Formula	Symmetry	System	Functional	Remark	Result
gas-phase dissociative ionization e⁻ + Te(SiMe3)2 → Te(SiMe3) + SiMe3⁺ + 2 e⁻	-	-	r2SCAN-D4//ωB97X-D3(BJ)	not checked against measurements	thermochemical threshold energy at 0 K 9.09 eV
wurtzite ZnO	P63mc	Ga on Zn's site, charge +1, no free-carrier scattering, 1e20 defects/cm³	HSE06 (partly with r2SCAN force constants) + T-matrix and Boltzmann transport	the same calculation in r2SCAN missed its lab check on dopants that give free carriers	mean phonon-defect scattering rate from the mass change alone (1.5 THz) 0.0040 ns⁻¹; mean phonon-defect scattering rate from the mass change alone (2 THz) 0.015 ns⁻¹; mean phonon-defect scattering rate from the mass change alone (3 THz) 0.22 ns⁻¹; mean phonon-defect scattering rate from the mass change alone (4 THz) 0.35 ns⁻¹